Computed values

GGA-PBEsol gives the cristobalite-type germanium dioxide (100) surface [P41212] (9.9 Å thick) a mean nearest-neighbour (NN) spacing of 1.752 angstrom, a distance between the top and bottom atomic planes of the slab of 7.208 angstrom and a minimum atomic pair distance r_min of 1.735 angstrom. GGA-PBEsol gives a (11-20) film of ScYN2 (about 8 Å thick, with Al for the outermost Sc) a mean nearest-neighbour (NN) spacing of 1.998 angstrom, a vertical distance between the top and bottom atoms of 5.918 angstrom and a substituent–host nearest-neighbor distance in the film of 1.843 angstrom.